Simulation summary

A Co atom occupying a Bi lattice site ($\mathrm{Co_{Bi}}$) in Bi$_{2}$SrO$_{6}$ (space group P$\bar{3}$1m) (1 out of 6) was studied in GGA-PBEsol, where its substitutional energy equals 1.1 eV.
Pd substituting for Ag in AuAg2 (space group I4/mmm) (1 in 18) was studied in r²SCAN (remark: doubtful), where its substitutional energy equals -0.4 eV.
Within HSE, Sn substituting for In in Sc4InAlN6 (space group P3m1) (1 in 4) (remark: doubtful: it includes the strain energy of another functional's geometry) is found to have a substitutional energy of 0.6 eV.
Zn substituting for In in HgInCl (space group I4/mmm) (1 in 10) was studied in r²SCAN+SOC (remark: doubtful: it includes the strain energy of another functional's geometry), where its substitutional energy equals 0.9 eV.